{"formula": "lone Pd atom on a substrate-free pristine 1H-MoS2 single layer", "case": "adsorption minimum, periodically repeated 81-atom sheet", "xc": "r2SCAN+rVV10", "HOMO energy referenced to vacuum at the atom-bearing face [eV]": -5.80, "lowest unoccupied eigenvalue aligned to the electrostatic vacuum potential on the atom's side [eV]": -4.22}
{"formula": "Co at the fcc Ir Σ5 (310)[001] symmetric tilt GB", "case": "X_Ir substitutional at the GB, distance to GB plane 1.8 Å, one X atom per 0.94 nm²", "xc": "DFT-r2SCAN", "remark": "this method missed its lab check", "E_seg relative to a substitutional site in bulk Ir (negative if bound) [eV]": -0.04}
{"formula": "o-phase Hf0.5Zr0.5O2 MIM stack with TiN(111) as both electrodes", "case": "N on O's site (1.4 Å outside the electrode's outer plane that the polarization points away from; nearest its centre are N at 0.0 Å, Ti at 2.1 Å and Ti at 2.1 Å) in a stack", "xc": "PBEsol on r2SCAN geometries", "remark": "atoms' shifts narrowly missed their lab check; one small model of the interface; the stack's own moments are left out", "defect-induced initial-state Ti 2p core-level shift for one atom 3.7 Å from the defect center [eV]": 0.02}
{"formula": "a 4-layer stack of WS2 in AbA BcB CbC BcB stacking", "case": "sites lettered from the bottom, anions in capitals", "xc": "rev-vdW-DF2 with spin-orbit coupling", "remark": "not checked against measurements", "E_VBM(Γ) − E_vac (top side) [eV]": -5.391, "contribution of layer 1 from the bottom to the valence band maximum [%]": 9, "contribution of layer 2 from the bottom to the valence band maximum [%]": 40, "contribution of layer 3 from the bottom to the valence band maximum [%]": 41, "contribution of layer 4 from the bottom to the valence band maximum [%]": 10, "conduction band edge at a fraction 0.53 of the path from Γ to K with respect to the vacuum level above the slab [eV]": -4.362}
{"formula": "low-density non-crystalline InGaZnO4 (mass density 4.75 g/cm³)", "case": "O atom (bonded to 1 In, 1 Ga and 1 Zn at 1.80 to 2.07 Å), defect-free, melt-quenched sample 3", "xc": "DFT-r2SCAN", "remark": "such values missed their lab check; a learned potential made the glass", "nuclear quadrupole coupling constant C_Q of ¹⁷O [MHz]": 5.72, "asymmetry parameter of the nuclear quadrupole interaction": 0.45}
{"formula": "the aqueous cleavage of the Si-C bond of Si(OSiH3)(OH)2-CH3 (a cluster model of a low-k organosilicate) by acid hydrolysis with H3O⁺", "case": "3 further explicit waters, etchant at 1 mol/L, dissociative path", "xc": "LC-ωPBE-D3(BJ)/SMD//B3LYP-D4", "remark": "this method missed its lab check; the change with temperature is unreliable; probably too high, as the hydronium must stay beside the bond", "base-10 logarithm of the per-bond Eyring rate in s⁻¹ at 80 °C and an etchant concentration of 1 mol L⁻¹": -15.3, "base-10 logarithm of the per-bond Eyring rate in s⁻¹ at 160 °C and an etchant concentration of 1 mol L⁻¹": -11.9}
{"formula": "Al substituting for Si at the (211) twin boundary in C11b MoSi2", "case": "substituting for Si 2.0 Å from the boundary plane, one solute atom per 0.85 nm²", "xc": "DFT-r2SCAN", "remark": "not checked against measurements", "energy of the segregated solute minus that of the solute on a substitutional site in bulk MoSi2 [eV]": -0.02}
{"formula": "pristine Co(0001)", "case": "tetrakis(dimethylamido)hafnium adsorbed on a full inhibitor layer of bis(dimethylamino)dimethylsilane (bound by SiMe2(NMe2)2 → SiC6H17N2* + ½ H2; 0.7 per nm²), 1.47 nm² surface unit cell, gas-phase pressure of 10 Pa", "xc": "transition-state theory on optB88-vdW//r2SCAN+rVV10", "remark": "not checked against measurements; the inhibitors move aside, over an unknown barrier; with estimated vibrations", "log10 θ_mol,eq (fractional, non-reactive) at 250 °C": -0.9}
{"formula": "HfO2 (Pca2₁) doped with Ti at 25% of the cation sublattice", "case": "fully relaxed, single Hf24Ti8O64 SQS", "xc": "DFT-PBEsol", "⟨ε^S⟩, static relative permittivity": 31.7, "static dielectric constant for E ∥ a (long axis), clamped cell": 27.1, "clamped static relative permittivity along b": 36.6, "static relative permittivity εr along the polar c-axis at constant strain": 31.3}
{"formula": "the reaction MoO2Br2(g) + 3/2 HCHO(g) → Mo(s) + 3/2 CO2(g) + 2 HBr(g) + 1/2 H2O(g)", "xc": "CCSD(T) with measured sublimation enthalpies", "reaction enthalpy at 298 K [eV]": -1.08}
{"formula": "magnesia", "case": "V(Mg), charge 0, spin 1, about D4h symmetry, nucleus: Mg with 6 O at 2.01 to 2.23 Å, 2.23 Å from the atom with the most spin, mean of 2 alike", "xc": "PBEsol on HSE06 geometries", "remark": "HSE06, which gave the structure, may spread the hole too far; the isotropic part lacks core polarization", "isotropic hyperfine constant a(²⁵Mg) [MHz]": 1.33, "axial component b of the ²⁵Mg hyperfine tensor (A∥ = A_iso + 2b) [MHz]": -0.26}
{"formula": "hafnium zirconate", "sg": "P-1", "case": "Na(i), chemically ordered alloy, elemental reservoirs (Δμi = 0 for all species)", "xc": "DFT-HSE06", "remark": "a lower state may be missing; not checked against measurements", "formation energy with the Fermi level at midgap [eV]": 1.06, "defect charge state q (EF at midgap) [e]": 1, "defect formation energy at the valence band maximum (q = +1) [eV]": -1.66, "defect formation energy at the valence band maximum (q = 0) [eV]": 3.41}
{"formula": "dried a-SiO2 with strained, exposed Si sites and 1.4 free OH/nm²", "case": "reaction PH3 → PH2* + H* (with the H going to the surface's O, opening one of the surface's Si-O bonds), 1.45 nm² surface unit cell, gas-phase pressure of 10 Pa", "xc": "transition-state theory on r2SCAN+rVV10", "remark": "this method missed its lab check on sticking probabilities; one patch of a glass that a learned potential made; the slab has a lower form", "Arrhenius activation energy referenced to the adsorbed state at 250 °C [eV]": 0.94, "log10(ν / s⁻¹) of the reaction out of the adsorbed state at 250 °C": 12.3, "log10(k/s⁻¹) from the adsorbed state at 250 °C": 3.2, "log10 kr (reverse reaction, kr in s⁻¹) at 250 °C": -1.5, "log10 of the one-way (forward) rate per site in s⁻¹ at 250 °C, with no reverse reaction": -2.7}
{"formula": "Pb2ZrTiO6", "sg": "R3m", "case": "interstitial P", "xc": "DD-RSH-CAM", "remark": "a lower state may be missing; the guest may have taken a host atom's site; this method missed its lab check", "lowest value of q among the stable charge states [e]": -3}
{"formula": "SnO2 (P42/mnm) at a substitutional Nb doping level of 8.6×10²⁰/cm³ (3.12% of Sn positions)", "case": "neutral dopants arranged periodically, fixed undoped r2SCAN cell, without spin-orbit interaction", "xc": "LAK on r2SCAN geometries", "remark": "the same calculation in HSE06 missed its lab check; dopant states pin the Fermi level, so the carrier count is an estimate", "computed Δ(EC − EV) on doping for the host-like band edges [eV]": 0.106}
{"formula": "H-capped silicon (100)-(2×1) surface, one H on each atom of the dimers", "case": "pyridine adsorbed, simulation cell cross-section 1.18 nm²", "xc": "r2SCAN+rVV10", "remark": "not checked against measurements", "adsorption energy for molecular (undissociated) adsorption, negative if favorable [eV]": -0.30}
{"formula": "S substituting for Mo at the coincidence interface of tetragonal MoSi2(110) with Ti-terminated TiN(111)", "case": "one solute atom per 0.71 nm², matched at 4:9 surface cells, rotated by 0.1°, TiN strained by 0.9% and 0.6%", "xc": "DFT-PBEsol", "remark": "not checked against measurements; an idealized interface, with no sites tried inside the TiN", "lowest segregation energy, referenced to a substitutional site in bulk MoSi2 (negative values favour segregation) [eV]": -3.22}
{"formula": "tetragonal (P42/nmc) ZrO2 with Al on 6.25% of the cation sites, Ga on 6.25% of the cation sites and compensating vacancies on 3.12% of the O sites", "case": "stress-free, one quasi-random Zr28Al2Ga2O62 cell", "xc": "r2SCAN+rVV10", "remark": "the tetragonal cell is distorted, and is tetragonal only on average", "effective coordination of Al atoms": 4.8, "average bond distance of Al to its bonded neighbors [angstrom]": 1.860, "effective coordination of Zr atoms": 6.6, "average bond distance of Zr to its bonded neighbors [angstrom]": 2.144, "effective coordination of Ga atoms": 4.5, "average bond distance of Ga to its bonded neighbors [angstrom]": 1.907}
{"formula": "wurtzite Al0.67Sc0.33N doped with 16.7% Lu on the cation sites", "case": "fully relaxed, single Al24Sc16Lu8N48 SQS", "xc": "DFT-HSE06", "remark": "the same calculation in r2SCAN+rVV10 missed its lab check", "ordinary component of the high-frequency dielectric tensor, E ⊥ c": 5.02, "εzz^∞ (z ∥ c)": 5.26}
{"formula": "gas-phase dissociative ionization e⁻ + GeMe2Br2 → GeMeBr2 + CH3⁺ + 2 e⁻", "xc": "PBE0-D3(BJ)//ωB97X-D3(BJ)", "remark": "not checked against measurements", "thermodynamic energy threshold E_thr at 0 K [eV]": 13.18}
{"formula": "amorphous Al2O3 with 7.2 OH/nm²", "case": "tetrakis(dimethylamido)zirconium adsorbed, simulation cell cross-section 1.11 nm²", "xc": "HSE06-D3(BJ)//r2SCAN+rVV10", "remark": "not checked against measurements; crowded by its periodic images; includes a surface proton's move; one patch of a glass that a learned potential made; the slab has a lower form", "adsorption energy for molecular (undissociated) adsorption, negative if favorable [eV]": -2.18}
{"formula": "bare RuAl(110)", "case": "C atom (bonded to 2 H and C, and to 2 Ru of the surface; one of 2 alike) of intact adsorbed (2,4-dimethylpentadienyl)(ethylcyclopentadienyl)ruthenium, coverage 1.00 per nm²", "xc": "r2SCAN on r2SCAN+rVV10 geometries", "remark": "partly dissociated, with a bond stretched by over 18%", "ground-state QTAIM charge of C [e]": -0.28, "Bader charge of C with the core hole (hole charge included) [e]": -1.07, "Bader electrons gained by the adsorbate upon core-hole creation (overestimates the charge transfer)": 0.86}
{"formula": "a-InGaZnO (In:Ga:Zn = 4:1:1)", "case": "O atom (bonded to 4 In; 3.22 Å from the defect) at an O vacancy (charge 0; the missing O was bonded to 3 In and 1 Zn; nearest metals Zn at 1.9 Å, In at 2.0 Å, In at 2.1 Å, In at 2.3 Å and In at 3.7 Å)", "xc": "DFT-r2SCAN", "remark": "such values missed their lab check; a learned potential made the glass; it may ionize in a larger cell", "nuclear quadrupole coupling constant C_Q of ¹⁷O [MHz]": -1.15, "asymmetry parameter of the nuclear quadrupole interaction": 0.74}
{"formula": "CH3CCH on Al/Rh-terminated RhAl(110)", "xc": "detailed balance with unit sticking on RPBE//rev-vdW-DF2", "remark": "the same calculation in rev-vdW-DF2 missed its lab check on binding energies", "base-10 logarithm of the desorption rate constant in s⁻¹ at 200 °C": 2.6, "base-10 logarithm of the desorption rate constant in s⁻¹ at 300 °C": 5.2, "base-10 logarithm of the desorption rate constant in s⁻¹ at 400 °C": 6.9}